an O vacancy with added 2 H near the interface of amorphous HfO2 on amorphous InGaZn4O7, 0.2 Å into the amorphous HfO2 from interface 1 / HSE (remark: one site in one model; the defect moves or rebonds away from this site; a lower structure may be missing; a nearby site is lower; a lower state of another sort isn't counted; includes a wider rearrangement of the stack; not checked against measurements) / binding energy (positive if bound) relative to 2 free H atoms (charge +2 before and after): 3.87 eV
O vacancy plus 2 H near the a-SiO₂/a-InGaZnO₄ heterointerface, model 2, at a depth of 0.5 Å in amorphous SiO₂ from interface 2 / HISS (remark: one site in one model; includes a wider rearrangement of the stack; the passivant doesn't stay bonded at the defect; not checked against measurements) / binding energy (positive if bound) relative to 2 free H atoms (Fermi level at the VBM of amorphous InGaZnO4): 11.05 eV / binding energy (positive if bound) relative to 2 free H atoms (Fermi level at mid-gap of amorphous InGaZnO4): 7.50 eV
V_O–2H complex near the interface of a-Al₂O₃ on a-InGaZnO₄, at a depth of 2.5 Å in amorphous InGaZnO₄ from interface 2 / HISS (remark: one site in one model; includes a wider rearrangement of the stack; not checked against measurements) / binding energy (positive if bound) relative to 2 free H atoms (Fermi level at the CBM of amorphous InGaZnO4): 4.98 eV
V_O–2H complex near the interface of a-Al₂O₃ on a-InGaZn₄O₇, at a depth of 5.2 Å in amorphous Al₂O₃ from interface 1 / HISS (remark: one site in one model; a nearby site is lower; a lower state of another sort isn't counted; includes a wider rearrangement of the stack; a lower structure may be missing; not checked against measurements) / binding energy (positive if bound) relative to 2 free H atoms (charge +2 before and after): 4.50 eV / binding energy (positive if bound) relative to 2 free H atoms (Fermi level at the CBM of amorphous InGaZn4O7): 4.50 eV